First-principles data

With HSE, we obtain for a neutral gold antisite on the ruthenium site in Sc$_3$Ru$_2$Au intermetallic (P4/mmm, tetragonal) (24 atoms per supercell) an electronic density of states near the Fermi level (within about 0.4 eV) of 0.365 states/eV per atom. With BEEF-vdW, we obtain for a neutral strontium vacancy (next to 6 As, 3 Cu and 3 Fe) in strontium copper iron arsenide Sr$_3$Cu$_2$Fe$_2$As$_4$ (P-3m1, trigonal) (33 atoms per supercell) an electronic density of states near the Fermi level (within about 0.4 eV) of 0.498 states/eV per atom, a spin polarization near the Fermi level of -24.47 %, a total magnetic moment per cell of 17.82 μ_B and a highest spin moment of any atom of 2.806 μ_B. Calculations on Zr$_2$TiCN$_2$ (P3m1, trigonal) with DFT-LDA yield an electronic density of states near the Fermi level (within about 0.4 eV) of 0.320 states/eV per atom. Calculations on As substituting for Sn in RuAgSn4 (Fmmm) (1 in 16) with GGA-PBEsol yield an electronic density of states near the Fermi level (within about 0.4 eV) of 0.357 states/eV per atom. Calculations on a neutral manganese antisite on the nickel site (site 3 of 3) in Mn$_2$Fe$_3$Ni$_5$ intermetallic (P2/m, monoclinic) (30 atoms per supercell) with GGA-PBEsol (remark: doubtful: the cells may be in different spin or electronic states, so their differences needn't come from the stated change) yield an electronic density of states near the Fermi level (within about 0.4 eV) of 1.041 states/eV per atom. Calculations on Zr2MoGe2 (P4/mbm) with GGA-PBEsol yield an electronic density of states near the Fermi level (within about 0.4 eV) of 0.386 states/eV per atom. With HSE, we obtain for substitutional zirconium on the vanadium site (site 2 of 2) in V$_4$InC$_2$Sb (P-6m2, hexagonal) (1 out of 16) an electronic density of states near the Fermi level (within about 0.4 eV) of 0.463 states/eV per atom. Calculations on RhCu$_2$Al$_4$ intermetallic (Cmmm, orthorhombic) with r²SCAN yield an electronic density of states near the Fermi level (within about 0.4 eV) of 0.215 states/eV per atom. Calculations on substitutional copper on the nickel site in FeNiAl$_2$ intermetallic (P4/mmm, tetragonal) (1 out of 8) with HSE yield an electronic density of states near the Fermi level (within about 0.4 eV) of 0.215 states/eV per atom. Calculations on substitutional lead on the indium site in PdNiIn$_4$ intermetallic (Fmmm, orthorhombic) (1 out of 16) with r2SCAN+SOC yield an electronic density of states near the Fermi level (within about 0.4 eV) of 0.444 states/eV per atom. Calculations on the gold gallium telluride Au$_2$GaTe$_3$ (Cc, monoclinic) with r2SCAN+SOC yield an electronic density of states near the Fermi level (within about 0.4 eV) of 0.380 states/eV per atom. With GGA-PBEsol, we obtain for a neutral strontium vacancy (site 5 of 7) in ordered Ba$_{0.0625}$Sr$_{0.9375}$ (P4/mmm, tetragonal) (32 atoms per supercell) an electronic density of states near the Fermi level (within about 0.4 eV) of 1.417 states/eV per atom. Calculations on the lanthanum nickel rhodium germanide La$_2$Ni$_3$RhGe$_4$ (C222, orthorhombic) with optB88-vdW yield an electronic density of states near the Fermi level (within about 0.4 eV) of 0.652 states/eV per atom. Calculations on the scandium platinum germanide ScPt$_5$Ge (P4/mmm, tetragonal) with HSE yield an electronic density of states near the Fermi level (within about 0.4 eV) of 0.264 states/eV per atom. With GGA-PBEsol, we obtain for a neutral Zr vacancy in HfZrIr4Zn2 (P4/mmm) (32-atom cell) an electronic density of states near the Fermi level (within about 0.4 eV) of 0.334 states/eV per atom. Calculations on Lu substituting for Nb (6-fold site) in Nb3B2 (P4/mbm) (8.33% Lu) with optB88-vdW yield an electronic density of states near the Fermi level (within about 0.4 eV) of 0.397 states/eV per atom. Calculations on the manganese copper telluride MnCu$_3$Te$_4$ (P-43m, cubic) with GGA-PBEsol yield an electronic density of states near the Fermi level (within about 0.4 eV) of 0.562 states/eV per atom, a spin polarization near the Fermi level of 27.40 %, a highest spin moment of any atom of 2.880 μ_B, an E$_{MCA}$ (positive: easy axis, negative: easy plane) of 0.000 meV atom⁻¹, a MAE density (easy axis if positive) of 0.000 MJ/m³ and an orbital moment m$_{orb}$ of the most strongly magnetic element of 0.088 μ_B. With GGA-PBEsol, we obtain for a neutral copper vacancy in Ba$_2$MgCu$_2$ intermetallic (P4/mbm, tetragonal) (40 atoms per supercell) (remark: doubtful: the cells may differ in a second way, such as a distortion that only some of them made, so their differences needn't come from the stated change) an electronic density of states near the Fermi level (within about 0.4 eV) of 0.710 states/eV per atom. With HSE12s, we obtain for a neutral molybdenum antisite on the tantalum site (site 2 of 8) in Ta$_{11}$Mo$_5$ intermetallic (Pm, monoclinic) (32 atoms per supercell) an electronic density of states near the Fermi level (within about 0.4 eV) of 0.858 states/eV per atom. With HSE, we obtain for the neutral carbon interstitial in Co$_3$Ni$_4$Cu intermetallic (P2/m, monoclinic) (32 atoms per supercell) an electronic density of states near the Fermi level (within about 0.4 eV) of 0.241 states/eV per atom, a spin polarization near the Fermi level of -23.33 %, a total magnetic moment per cell of 34.54 μ_B and a highest spin moment of any atom of 2.107 μ_B. Calculations on a neutral nickel vacancy (site 2 of 4) in Mg$_3$HfNi$_8$ intermetallic (Cm, monoclinic) (36 atoms per supercell) with GGA-PBEsol yield an electronic density of states near the Fermi level (within about 0.4 eV) of 0.894 states/eV per atom. With DFT-LDA, we obtain for VSn4S5Se5 (P3m1) an electronic density of states near the Fermi level (within about 0.4 eV) of 0.302 states/eV per atom, a spin polarization near the Fermi level of 57.34 % and a highest spin moment of any atom of 1.323 μ_B. Calculations on a neutral Mo-on-Ta antisite (site 3 of 4) in Ta5MoN6 (P-6) (36-atom cell) with SCAN+rVV10 yield an electronic density of states near the Fermi level (within about 0.4 eV) of 0.316 states/eV per atom. Calculations on a neutral iridium antisite on the scandium site in scandium iridium indium oxide Sc$_2$IrInO$_8$ (Cmmm, orthorhombic) (24 atoms per supercell) with DFT-LDA yield an electronic density of states near the Fermi level (within about 0.4 eV) of 0.494 states/eV per atom. With r²SCAN, we obtain for a neutral Mo-on-Ta antisite in a sheet of TaMoSe4 (36-atom cell) an electronic density of states near the Fermi level (within about 0.4 eV) of 0.445 states/eV per atom. Calculations on the niobium bismuth sulfide Nb$_9$Bi$_2$S$_{16}$ (C2/m, monoclinic) (large pair separation) with r2SCAN+D3(BJ) yield an electronic density of states near the Fermi level (within about 0.4 eV) of 0.476 states/eV per atom and a pair association energy (negative favors association) of 0.135 eV. With rev-vdW-DF2, we obtain for substitutional cadmium on the silver site in AgCuZnGeTe$_4$ (I-4, tetragonal) (with 20% cadmium) an electronic density of states near the Fermi level (within about 0.4 eV) of 0.206 states/eV per atom. Calculations on YbFe2 (P63/mmc) with LDA (VWN) yield an electronic density of states near the Fermi level (within about 0.4 eV) of 3.303 states/eV per atom and a highest spin moment of any atom of 0.000 μ_B. Calculations on a neutral zinc vacancy (6-fold site) in Zn$_{13}$Al$_2$ intermetallic (R-3m, rhombohedral) (30 atoms per supercell) with DFT-LDA yield an electronic density of states near the Fermi level (within about 0.4 eV) of 0.346 states/eV per atom. With GGA-PBEsol, we obtain for Ca5Zn2Sb (Fmmm) an electronic density of states near the Fermi level (within about 0.4 eV) of 0.863 states/eV per atom. Calculations on substitutional carbon on the nitrogen site (site 2 of 4) in ordered Hf$_{0.125}$Zr$_{0.875}$N (P-6m2, hexagonal) (with 4.17% carbon) with HSE yield an electronic density of states near the Fermi level (within about 0.4 eV) of 0.206 states/eV per atom. Calculations on NiBiO4 (I41md) with rMS-RPBEl yield an electronic density of states near the Fermi level (within about 0.4 eV) of 0.080 states/eV per atom, a spin polarization near the Fermi level of 61.69 % and a highest spin moment of any atom of 0.920 μ_B.